Cs4Ag3NpBr12 (space group Im-3m, cubic) / r2SCAN+U / density of states at the Fermi energy 0.18 per eV per atom
Hf2TiZn6 (space group P6/mmm, hexagonal) / r2SCAN meta-GGA / density of states at the Fermi energy 0.64 per eV per atom
TaNb2V (space group P4/mmm) / r2SCAN meta-GGA / density of states at the Fermi energy 1.30 per eV per atom
Ti5Pd4Pt (space group P4/mmm, tetragonal) / r2SCAN meta-GGA / density of states at the Fermi energy 0.76 per eV per atom
Zr3Ni4Al2 (space group C2/m, monoclinic) / r2SCAN meta-GGA / density of states at the Fermi energy 0.72 per eV per atom
TaNi6Cu5 (space group P2/m, monoclinic) / r2SCAN meta-GGA / density of states at the Fermi energy 0.42 per eV per atom
MnZnSn4 (space group I4/mcm, tetragonal) / r2SCAN meta-GGA / density of states at the Fermi energy 0.48 per eV per atom
Cs2KAg2Br7 (space group I4/mmm, tetragonal) / r2SCAN+rVV10 / density of states at the Fermi energy 0.18 per eV per atom
VAl14 (space group P4_2/mnm, tetragonal) / r2SCAN meta-GGA / density of states at the Fermi energy 0.42 per eV per atom
La6GeSb2S3 (space group C2/m, monoclinic) / r2SCAN+rVV10 / density of states at the Fermi energy 0.37 per eV per atom
Cu4Au2Ga (space group Cmmm) / r2SCAN meta-GGA / density of states at the Fermi energy 0.35 per eV per atom
YCo2AlC (space group Cmcm, orthorhombic) / r2SCAN meta-GGA / density of states at the Fermi energy 0.51 per eV per atom
SrCuSb (space group P-6m2, hexagonal) / r2SCAN+rVV10 / density of states at the Fermi energy 0.21 per eV per atom
Ba2Ag7In (space group P-4m2, tetragonal) / r2SCAN meta-GGA / density of states at the Fermi energy 0.35 per eV per atom
TiNb5Co6 (space group Immm, orthorhombic) / r2SCAN meta-GGA / density of states at the Fermi energy 0.47 per eV per atom
Y2CuAl (space group P4/mmm) / r2SCAN meta-GGA / density of states at the Fermi energy 0.65 per eV per atom
Ag5AuSn (space group C2/c) / r2SCAN meta-GGA / density of states at the Fermi energy 0.29 per eV per atom
Cu2CrTi3S8 (space group R-3m, rhombohedral) / r2SCAN meta-GGA / density of states at the Fermi energy 0.33 per eV per atom
LaRhAl4Ge2 (space group P4/mmm, tetragonal) / r2SCAN meta-GGA / density of states at the Fermi energy 0.28 per eV per atom
YCo4B (space group P6/mmm, hexagonal) / r2SCAN meta-GGA / density of states at the Fermi energy 0.57 per eV per atom
Zn17Al2 (space group R-3m, rhombohedral) / r2SCAN meta-GGA / density of states at the Fermi energy 0.32 per eV per atom
HfTaGa6 (space group P4/mmm, tetragonal) / r2SCAN meta-GGA / density of states at the Fermi energy 0.15 per eV per atom
Ag2Zn3Al7 (space group P2/m, monoclinic) / r2SCAN meta-GGA / density of states at the Fermi energy 0.31 per eV per atom
VPd6In (space group P4/mmm, tetragonal) / r2SCAN meta-GGA / density of states at the Fermi energy 0.57 per eV per atom